r2SCAN+D3(BJ) gives NbO2 (Fmm2) a density of states N(E) averaged over approximately EF ± 0.2 eV of 0.466 states/eV per atom and an average band velocity magnitude at EF of 2.869 10⁵ m/s. mBEEF gives Co3RuNb2 (R-3m, no. 166) a density of states N(E) averaged over approximately EF ± 0.2 eV of 1.390 states/eV per atom. OFR2 gives GaNi3 (I4/mmm, no. 139) a density of states N(E) averaged over approximately EF ± 0.2 eV of 1.333 states/eV per atom and an average band velocity magnitude at EF of 1.807 10⁵ m/s. GGA-PBEsol gives SnPd2SrP (I4mm, no. 107) (at the lattice parameters of SrPd2GeP) a density of states N(E) averaged over approximately EF ± 0.2 eV of 0.388 states/eV per atom.